Computed values

According to r2SCAN meta-GGA, trigonal TiTaWCo$_9$ (P3m1, No. 156) (under uniaxial strain of +2.4% in the [0001] direction, other dimensions fixed) (remark: doubtful) has an energy relative to the unstrained cell of 9.851 meV/atom.
At the MACE-MPA-0 (machine-learned potential) level, Cd2SbTaAs4 (Pmm2) shows a shear modulus (Hill average) of 7.32 GPa, a Young's modulus (Hill average) of 20.96 GPa, a Poisson's ratio (Hill average) of 0.431, a longitudinal speed of sound in a polycrystal of 3.179 km/s, a transverse speed of sound in a polycrystal of 1.107 km/s and an elastic Debye temperature of 122.3 K.
At the DFT (PBEsol) level, tetragonal Nb$_2$MoO$_6$ (P4$_2$/mnm, No. 136) shows a volume of 11.4 Å³/atom.
At the PET-OMAD-S+D3(BJ) (machine-learned potential) level, In5P3As2 (I-4m2) shows a lowest optical phonon at the zone centre (negative if imaginary) of 43.63 cm⁻¹.